Computed values

Q: What does r2SCAN+rVV10 give for trigonal Sn₂PbSe₃ (P3̄m1)?
A: The lead electric field gradient (EFG) asymmetry parameter is 0.00, the EFG tensor eigenvalue V_zz for Sn is 0.17 ×10²¹ V/m² and the tin electric field gradient (EFG) asymmetry parameter is 0.00.